| crystal | case | theory | remark | result |
|---|---|---|---|---|
| a shorted capacitor of polar (Pca21) Hf0.5Zr0.5O2 (001) between Ti-ended TiN(111) electrodes | 10 cation planes thick, ordered alloy, rock-salt TiN strained to fit the film, abrupt single-domain model, polarization counted from cubic fluorite | RPBE on r²SCAN+rVV10 geometries | the same calculation in HSE06 missed its lab check; the film became distorted at an interface | electron barrier (interface that the polarization points toward) 0.35 eV |
| a shorted capacitor of wurtzite Al0.67Sc0.33N (0001) between Ti-ended TiN(111) electrodes | 8 cation planes thick, ordered alloy with zigzag chains of the rarer cation, rock-salt TiN strained to fit the film, abrupt single-domain model, with Pt in place of the metal of the electrode's first plane at its top interface, polarized toward the top interface | PBEsol on r²SCAN+rVV10 geometries | the same calculation in HSE06 missed its lab check; the electrode is strained by up to 5.6%; an electrode reconstructed | electron barrier (interface that the polarization points away from) 0.50 eV; electron barrier (interface that the polarization points toward) 1.99 eV; hole barrier (interface that the polarization points away from) 2.38 eV; hole barrier (interface that the polarization points toward) 0.89 eV |
| ferroelectric Pca2_1 Hf0.5Zr0.5O2(001) film sandwiched between Mo(110) electrodes under short-circuit conditions | 8 cation planes thick, ordered alloy, bcc Mo strained to fit the film, abrupt single-domain model, polarization counted from cubic fluorite, with Hf in place of all the outermost cations at its top interface, polarized away from the top interface | r²SCAN+rVV10 | the same calculation in HSE06 missed its lab check | electron barrier (interface that the polarization points away from) 1.54 eV; electron barrier (interface that the polarization points toward) 1.62 eV; hole barrier (interface that the polarization points away from) 3.06 eV; hole barrier (interface that the polarization points toward) 2.98 eV |
| a shorted capacitor of polar (Pca21) ZrO2 (001) between Mo(110) electrodes | 8 cation planes thick, bcc Mo strained to fit the film, abrupt single-domain model, polarization counted from cubic fluorite, with 1/2 O added and 1/2 H added for each outermost cation at its top interface, polarized toward the top interface | RPBE on r²SCAN+rVV10 geometries | the same calculation in HSE06 missed its lab check | electron barrier (interface that the polarization points away from) 1.24 eV; electron barrier (interface that the polarization points toward) 1.17 eV; hole barrier (interface that the polarization points away from) 2.71 eV; hole barrier (interface that the polarization points toward) 2.77 eV |